With SevenNet-0 (machine-learned potential), we obtain for monoclinic PtNi3 (C2/m) (uniaxially strained by +2% along [010]) a mean atomic volume of 12 A^3/atom.

With PBE+U, we obtain for YMn4Pd3O12 (Im-3) a mean atomic volume of 11 A^3/atom.